Calculated properties

Au6KRb3S5 (P31m); r2SCAN+rVV10; field gradient Vzz (Au): -53.2 ×10²¹ V/m²; field gradient's asymmetry (Au): 0.11; quadrupole coupling size (Au): 704 MHz; highest NQR line (Au): 352 MHz